At the HSE12s level, the (112̄0) face of LaYGeSe (R3m) (6.3 Å film) (remark: doubtful: it includes the strain energy of another functional's geometry) shows an E_surf of 1.26 J/m^2.